Computed values

* Mg₂Cd₂Se₂TeS (P1, no. 1): AM05+SOC (remark: doubtful: it includes the strain energy of another functional's geometry) mixing enthalpy with respect to Cc MgCdSeTe and Cc MgCdSeS 11.05 meV per atom